With HSE06 (relaxed in HSE06), we obtain for interstitial O2 in amorphous Ga-Zn-O (Ga:Zn = 2:1) (remark: a learned potential made the glass; not checked against measurements, and a related check on crystals missed) a SD of ε(0/-2) over sites next to voids of 0.32 eV, a SD of ε(0/-1) over sites next to voids of 0.44 eV and a SD of ε(-1/-2) over sites next to voids of 0.32 eV.
Calculations on molecular O2 trapped interstitially in an amorphous In/Ga/Zn oxide, In:Ga:Zn = 2:1:3 with HISS (remark: a learned potential made the glass; not checked against measurements, and a related check on crystals missed) yield a SD of ε(-1/-2) over sites next to voids of 0.39 eV.